Simulation summary

crystal	case	theory	remark	nuclear quadrupole coupling constant C_Q of ⁶⁷Zn [MHz]	quadrupolar asymmetry parameter ηQ
amorphous InGaZnO4 of low density (5.24 g/cm³)	Zn atom (bonded to 4 O; 3.91 Å from the defect) at an O vacancy (charge 0; the missing O was bonded to 2 In and 1 Ga; nearest metals In at 1.7 Å, In at 1.8 Å, Ga at 2.2 Å, Ga at 2.9 Å and In at 3.4 Å)	r²SCAN	such values missed their lab check; a learned potential made the glass	28.1	0.72